first transition state for Sn-O bond cleavage by F⁻ in the SnO cluster model Sn(OH)-OSnOH in water, 3 further explicit waters, etchant at 1 mol/L, a path on which the metal first binds the new group; at this point: Sn-F forms by ωB97M-V/SMD//B3LYP-D4 => bond order (Wiberg) of the Sn–O linkage to the departing fragment 0.47, charge of the central Sn in Knizia's intrinsic atomic orbital scheme 1.07 e, IAO charge on the leaving O -0.87 e, Wiberg bond index of the forming Sn–F bond 0.08
first transition state in the aqueous cleavage of the Sn-O bond of SnF3-OSi(OH)3 (a cluster model of a silicate of Sn) by H2O2 (keeping its O-O bond), 3 further explicit waters, etchant at 1 mol/L, a path on which the metal first binds the new group; at this point: Sn-O forms by ωB97M-V/SMD//B3LYP-D4 => bond order (Wiberg) of the Sn–O linkage to the departing fragment 0.58, charge of the central Sn in Knizia's intrinsic atomic orbital scheme 2.08 e, IAO charge on the leaving O -1.03 e, Wiberg bond index of the forming Sn–O bond 0.15